hexagonal La2O3 [P-3m1], F on O's site next to a vacancy of La, in its lowest form at each charge by r2SCAN (remark: not checked against measurements) => min eig(P_ij), elastic dipole tensor, q = -2, E_F − E_VBM = 0 (positive for expansion) 2.8 eV, elastic dipole tensor, middle principal component, q = -2, E_F at VBM, positive if the defect expands the lattice 7.6 eV, maximum principal elastic dipole, charge -2, E_F − E_VBM = 0 (positive for expansion) 8.5 eV
corundum (Al2O3), carbon incorporated on the aluminum sublattice, in its lowest form at each charge by HSE06 (remark: not checked against measurements) => min eig(P_ij), elastic dipole tensor, q = -1, E_F − E_VBM = 0 (positive for expansion) 1.6 eV, elastic dipole tensor, middle principal component, q = -1, E_F at VBM, positive if the defect expands the lattice 3.5 eV, maximum principal elastic dipole, charge -1, E_F − E_VBM = 0 (positive for expansion) 3.5 eV
3C-SiC, boron-boron pair (B_Si–B_Si), in its lowest form at each charge by HSE06 (remark: the pair may not be bound; not checked against measurements) => min eig(P_ij), elastic dipole tensor, q = -2, E_F − E_VBM = 0 (positive for expansion) -17.5 eV, elastic dipole tensor, middle principal component, q = -2, E_F at VBM, positive if the defect expands the lattice -17.4 eV, maximum principal elastic dipole, charge -2, E_F − E_VBM = 0 (positive for expansion) -17.1 eV
HfO2 [Pca21], Mg on Hf's site next to Si on Hf's site, in its lowest form at each charge by DD-r2SCAN (remark: the supercell may bias an open shell's anisotropy; not checked against measurements) => min eig(P_ij), elastic dipole tensor, q = -3, E_F − E_VBM = 0 (positive for expansion) 4.3 eV, elastic dipole tensor, middle principal component, q = -3, E_F at VBM, positive if the defect expands the lattice 11.6 eV, maximum principal elastic dipole, charge -3, E_F − E_VBM = 0 (positive for expansion) 15.4 eV